Calculated properties

## ScInTe3(20-1) surface (space group C2/m, No. 12)
r2SCAN results
ionization potential (IP): 5.3 eV

## TiSn9O20(11-1) surface (space group C2/m, No. 12)
r2SCAN results
surface energy γ: 1.4 J m⁻²

## SrB2O4 (space group Pbcn, No. 60)
diffusion Monte Carlo on cohesion (with LDA's fixed nodes) results
E_coh (DMC): 6.51 eV atom⁻¹

## Tm2Ni3In5(021) surface (space group Cmc21, No. 36), no spin
r2SCAN results
surface energy γ: 1.2 J m⁻²

## Ba2LaFe3O9(11-20) surface (space group P-3m1, No. 164)
r2SCAN results
ionization potential (IP): 5.4 eV

## MgNiGe(112) surface (space group Pnma, No. 62), no spin
r2SCAN results
electron work function: 4.2 eV

## quaternary Heusler VFeCoAl (space group F-43m, No. 216)
r2SCAN results
total magnetic moment per atom: 0.0 μB/atom

## Fe2Co3Al (space group Cmmm)
r2SCAN results
shear modulus of elasticity: 123 GPa
elastic modulus: 307 GPa

## Cs3IrO4 (space group Pnma), double counting: following, bands: r2scan, kelvin: 600
r²SCAN+DMFT at 600 K results
magnetic-ion PDOS normalized to the total DOS at the poorer DMFT gap edge (0 when the gap is absent or determined by a wide band): 0.00 %

## BaAl2O(BO3)2 (space group R32, No. 155)
diffusion Monte Carlo on cohesion (with LDA's fixed nodes) results
E_coh (DMC): 6.49 eV atom⁻¹

## GeAs2Te4 (space group R-3m, No. 166)
r2SCAN results
volume: 29 Å³ per atom

## BaPtSi3 (space group I4mm, No. 107)
r2SCAN results
total magnetic moment per atom: 0.0 μB/atom